Simulation summary

When the (Mg_Zr + N_O) complex in baddeleyite (ZrO2) is calculated with HSE (remark: shallow levels aren't counted), the lowest charge at which the defect is stable is -3 e.
We ran r2SCAN with HSE06 band edges on Zn on Mo's site in Ba2ZnMoO6 (Fm-3m) (in the growth that favours it most) and found that its formation energy E_f of the defect with charge -4 for a Fermi level at the top of the valence band is 11.28 eV.